formula & symmetry & method & result \\
\hline
CuAs$_2$Se & P3m1, no. 156 & r²SCAN+rVV10 & nearest-neighbour bond length d(Cu–Se) 2.32 Å; nearest-neighbour bond length d(Cu–As) 2.37 Å; nearest-neighbour spacing d(As–As) 2.52 Å \\
Li$_3$GaSiO$_5$ & Pna2$_1$, no. 33 & r2SCAN & nearest-neighbour bond length d(Si–O) 1.60 Å; nearest-neighbour bond length d(Ga–O) 1.83 Å; nearest-neighbour bond length d(Li–O) 1.89 Å \\
LiCuPuSe$_3$ & Cmcm, no. 63 & r2SCAN & nearest-neighbour bond length d(Cu–Se) 2.40 Å; nearest-neighbour bond length d(Pu–Se) 2.82 Å; nearest-neighbour bond length d(Li–Se) 2.93 Å \\
C$_{10}$H$_{12}$F$_4$I$_2$N$_2$O$_2$ & P2$_1$/c, no. 14 & r²SCAN+rVV10 & nearest-neighbour bond length d(C–H) 1.08 Å; nearest-neighbour bond length d(O–N) 1.29 Å; nearest-neighbour bond length d(C–F) 1.35 Å; nearest-neighbour bond length d(C–N) 1.37 Å; nearest-neighbour bond length d(C–I) 2.19 Å \\
MgNiRuSi & F$\bar{4}$3m, no. 216 & r2SCAN & nearest-neighbour bond length d(Mg–Ni) 2.53 Å; nearest-neighbour bond length d(Mg–Ru) 2.53 Å; nearest-neighbour bond length d(Ni–Si) 2.53 Å \\
Cs3Cd2InBr8 & P-3m1 & r²SCAN+rVV10 & nearest-neighbour bond length d(Cd–Br) 2.52 Å; nearest-neighbour bond length d(In–Br) 3.07 Å; nearest-neighbour bond length d(Cs–Br) 3.44 Å \\
Cs$_2$SnW$_3$O$_{12}$ & C2, no. 5 & r2SCAN & nearest-neighbour bond length d(W–O) 1.80 Å; nearest-neighbour bond length d(Sn–O) 2.04 Å; nearest-neighbour bond length d(Cs–O) 3.09 Å \\
Ni15CuSb4 & P4/mmm & r2SCAN & nearest-neighbour bond length d(Ni–Cu) 2.46 Å; nearest-neighbour spacing d(Ni–Ni) 2.46 Å; nearest-neighbour bond length d(Ni–Sb) 2.56 Å \\
CeS4Cl4 & P-1 & r²SCAN+rVV10 & nearest-neighbour spacing d(S–S) 1.89 Å; nearest-neighbour bond length d(Ce–Cl) 2.58 Å \\
FrAgCu$_2$Cl$_4$ & I222, no. 23 & r²SCAN+rVV10 & nearest-neighbour bond length d(Cu–Cl) 2.12 Å; nearest-neighbour bond length d(Ag–Cl) 2.60 Å; nearest-neighbour bond length d(Fr–Cl) 3.51 Å \\
La$_2$ZnP & Cmcm, no. 63 & r²SCAN+rVV10 & nearest-neighbour spacing d(Zn–Zn) 2.67 Å; nearest-neighbour bond length d(La–P) 2.92 Å \\
Hf$_2$Ru$_5$B$_4$ & Pbam, no. 55 & r2SCAN & nearest-neighbour spacing d(B–B) 1.72 Å; nearest-neighbour bond length d(Ru–B) 2.15 Å; nearest-neighbour bond length d(Hf–Ru) 2.70 Å \\
V12AuGe3 & Pmmm & r2SCAN & nearest-neighbour spacing d(V–V) 2.34 Å; nearest-neighbour bond length d(V–Ge) 2.63 Å; nearest-neighbour bond length d(V–Au) 2.67 Å \\
RhIrPt$_6$ & C2/m, no. 12 & r2SCAN & nearest-neighbour bond length d(Ir–Pt) 2.76 Å; nearest-neighbour spacing d(Pt–Pt) 2.76 Å; nearest-neighbour bond length d(Rh–Pt) 2.77 Å \\
C$_{12}$H$_{12}$N$_{10}$NiO$_4$S$_2$ & P$\bar{1}$, no. 2 & r²SCAN+rVV10 & nearest-neighbour bond length d(O–H) 0.98 Å; nearest-neighbour bond length d(N–H) 1.04 Å; nearest-neighbour bond length d(C–H) 1.08 Å; nearest-neighbour bond length d(C–N) 1.18 Å; nearest-neighbour bond length d(C–O) 1.24 Å; nearest-neighbour bond length d(C–S) 1.62 Å \\
YBi15Ti12O48 & P1 & r2SCAN & nearest-neighbour bond length d(Ti–O) 1.74 Å; nearest-neighbour bond length d(Bi–O) 2.19 Å; nearest-neighbour bond length d(Y–O) 2.30 Å \\
Na$_3$PuBr$_6$ & R3, no. 146 & r²SCAN+rVV10 & nearest-neighbour bond length d(Pu–Br) 2.87 Å; nearest-neighbour bond length d(Na–Br) 2.89 Å \\
i-MAX Sc$_2$W$_4$Al$_3$C$_3$ & - & r2SCAN & nearest-neighbour bond length d(W–C) 2.06 Å; nearest-neighbour bond length d(Sc–C) 2.34 Å; nearest-neighbour spacing d(Al–Al) 2.69 Å \\
Na$_3$ErY$_2$S$_6$ & C2/m, no. 12 & r2SCAN & nearest-neighbour bond length d(Er–S) 2.72 Å; nearest-neighbour bond length d(Y–S) 2.75 Å; nearest-neighbour bond length d(Na–S) 2.90 Å \\
PrNdO$_2$Br$_2$ & P4mm, no. 99 & r²SCAN+rVV10 & nearest-neighbour bond length d(Nd–O) 2.35 Å; nearest-neighbour bond length d(Pr–O) 2.37 Å; nearest-neighbour bond length d(Nd–Br) 3.25 Å; nearest-neighbour bond length d(Pr–Br) 3.25 Å \\
CaIrGa$_2$Al$_2$ & Pmma, no. 51 & r2SCAN & nearest-neighbour bond length d(Ir–Al) 2.36 Å; nearest-neighbour bond length d(Ir–Ga) 2.67 Å; nearest-neighbour bond length d(Ca–Ir) 2.92 Å \\
Sc2FeC2 & Pnma & r2SCAN & nearest-neighbour bond length d(Fe–C) 1.83 Å; nearest-neighbour bond length d(Sc–C) 2.28 Å \\
LaIrPd$_2$Al$_4$ & R$\bar{3}$m, no. 166 & r2SCAN & nearest-neighbour bond length d(Ir–Al) 2.55 Å; nearest-neighbour bond length d(Pd–Al) 2.57 Å; nearest-neighbour bond length d(La–Al) 3.22 Å \\
KNaNpBr6 & P-31c & r²SCAN+rVV10 & nearest-neighbour bond length d(Np–Br) 2.77 Å; nearest-neighbour bond length d(Na–Br) 2.93 Å; nearest-neighbour bond length d(K–Br) 3.22 Å \\